First-principles data

When Li2ThGeSe4 in P2/m is calculated with r²SCAN+SOC, the direction-averaged hole mass m<sub>h</sub> (harmonic mean) is 0.341 m_0.
When Al<sub>3</sub>PAs<sub>2</sub> in Pmm2, No. 25 is calculated with N12, the direction-averaged hole mass m<sub>h</sub> (harmonic mean) is 0.396 m_0.
When Zn<sub>2</sub>Cd<sub>2</sub>SSe<sub>2</sub>Te in Amm2, No. 38 is calculated with DFT-r2SCAN, the direction-averaged hole mass m<sub>h</sub> (harmonic mean) is 0.249 m_0, the Γ-point frequency of the computational cell's topmost phonon branch is 253.2 1/cm and the E<sub>mix</sub> (ref. Cd<sub>4</sub>SSe<sub>2</sub>Te and Zn<sub>4</sub>SSe<sub>2</sub>Te, both Amm2) is 16.25 meV per atom.
We ran DFT-HSE06 on Ba5SrS2Se4 in C2/m and found that its direction-averaged hole mass m<sub>h</sub> (harmonic mean) is 0.519 m_0 and its E<sub>mix</sub> (ref. Ba<sub>3</sub>SSe<sub>2</sub> and Sr<sub>3</sub>SSe<sub>2</sub>, both Immm) is 8.295 meV per atom.